Calculations on hexagonal Ca6SeS5 (P-62m) with LDA yield a hole mass (harmonic mean over directions) of 0.431 m_e, a shear modulus (Hill average) of 40.95 GPa, a Young's modulus (Hill average) of 102.0 GPa, an elastic constant C11 of 112.9 GPa and an elastic constant C12 of 46.59 GPa.

Calculations on trigonal Ti3MoGe2 (P-3m1) with rev-vdW-DF2 (remark: doubtful: it includes the strain energy of another functional's geometry) yield a formation energy of -0.5 eV/atom.